At the PBEsol level, tetragonal Lu3Ni2O6 (space group I4/mmm, tetragonal) shows a computed band gap of 0.00 eV.

According to HSE06, rhombohedral Na2PbSnCl6 (space group R3, rhombohedral) (-1% [0001] uniaxial strain) has a computed band gap of 4.27 eV.

According to HSEsol, ReMoB2 (space group Amm2) (on the lattice of ReCrB2) has a computed band gap of 0.00 eV.

According to HISS, tetragonal ScPtCu (space group I4mm, tetragonal) has a computed band gap of 0.00 eV.

According to GLLB-SC, orthorhombic InGaPAs (space group Pmm2, orthorhombic) (-3.6% [001] uniaxial strain) has a computed band gap of 0.98 eV.

According to HSE06, tetragonal MgZnS2 (space group I-42d, tetragonal) (at 4 gigapascals) has a computed band gap of 4.20 eV.

At the rMS-RPBEl level, trigonal HgBiAs (space group P3m1, trigonal) shows a computed band gap of 0.00 eV.

According to TM, Pt4Te4SSe3 (space group Cm) (on the lattice of Sn4Te4SSe3) has a computed band gap of 0.00 eV.

At the HSE06 level, rhombohedral Cd3ZnS4 (space group R3m, rhombohedral) shows a computed band gap of 2.26 eV.

According to r²SCAN+SOC, orthorhombic ZnCuSb2 (space group Amm2, orthorhombic) has a computed band gap of 0.00 eV.

According to r2SCAN, orthorhombic K2CaH3F (space group Immm, orthorhombic) has a computed band gap of 3.76 eV.

In experiments on unstrained SnSe2 (P-3m1), the band gap is 1.0 eV. At the rev-vdW-DF2 level, CdI2-type stannic selenide (-1% [0001] uniaxial strain) (remark: doubtful: two programs disagree under rev-vdW-DF2) shows a computed band gap of 0.24 eV.

According to HSE06, orthorhombic Sr2CoRuFe2Si4 (space group C222, orthorhombic) has a computed band gap of 0.00 eV.

At the r²SCAN-L level, HfCoNiSi3 (space group R3m) (at 2 GPa) shows a computed band gap of 0.00 eV.

According to HSE06, orthorhombic Cd2HgMgTe4 (space group Pmm2, orthorhombic) has a computed band gap of 1.40 eV.

In the lab, unstrained TiO2 (phase not stated) shows a band gap of 3.3 eV. At the DD-RSH-CAM level, ramsdellite titanium(IV) oxide ((100)-plane biaxial strain: +1.2%) shows a computed band gap of 5.19 eV.

According to SCAN+rVV10, rhombohedral FrLuSe2 (space group R-3m, rhombohedral) ((10-10)-plane biaxial strain: +1.6%) has a computed band gap of 1.94 eV.

According to AM05, V6CoSe2 (space group P-62m) (on the lattice of Ti6CoSe2) has a computed band gap of 0.00 eV.

According to MS-PBEl, orthorhombic GaBPSb (space group I2_12_12_1, orthorhombic) has a computed band gap of 0.36 eV.

According to r2SCAN, cubic Ra2LaPO6 (space group Fm-3m, cubic) has a computed band gap of 4.88 eV.

At the rVV10 level, triclinic CF5NS2 (space group P-1, triclinic) shows a computed band gap of 2.50 eV.

At the DD-RSH-CAM level, monoclinic In2Al2SSe3 (space group Cm, monoclinic) shows a computed band gap of 2.46 eV.

According to rVV10, trigonal ZrRuBr6 (space group P31m, trigonal) (in the unit cell of ZrRuI6) has a computed band gap of 1.26 eV.

Experimentally, unstrained La3TaO7 (orthorhombic weberite, Cmcm) has a band gap of 4.6 eV. At the evGW0@r²SCAN level, weberite-type La3TaO7 (space group Cmcm, orthorhombic) (-1% [100] uniaxial strain) shows a computed band gap of 5.73 eV.